Computed values

With DFT (r2SCAN), we obtain for AuMgO2 (space group R-3m, No. 166) a volume of 12.1 Å³/atom.